Computed values

Crystal; Symmetry; System; Theory; Remark; Zirconium-91 principal hyperfine coupling (smallest in magnitude) [MHz]; Intermediate-magnitude principal value of the ⁹¹Zr hyperfine tensor [MHz]; Largest-magnitude principal value of the ⁹¹Zr hyperfine tensor [MHz]
monoclinic zirconium oxide; -; (Si_Zr–C_O) defect complex, charge +1, spin 1/2, on the O site with 4 Zr at a mean 2.21 Å, about C1 symmetry, nucleus: Zr with 7 O at 2.02 to 2.41 Å, 3.39 Å from the atom with the most spin; HSE06; "this charge is never the stable one; the isotropic part is numerically unsure by about 3 MHz; the isotropic part lacks core polarization"; -4.53; -4.64; -9.62
hafnium zirconate; Pc; S_O defect, polar orthorhombic phase, Hf and Zr in alternate (001) planes, charge -1, spin 1/2, on the O site with 1 Hf and 2 Zr at a mean 2.11 Å, about C1 symmetry, nucleus: Zr with 7 O at 2.01 to 2.34 Å, 3.83 Å from the atom with the most spin; HSE06; "hardly checked against measurements for such a metal; much of the isotropic part may be the PAW potential's error; the isotropic part is numerically unsure by about 3 MHz; the orbital term is left out, and may be large; the isotropic part lacks core polarization"; 3.61; 4.97; 6.57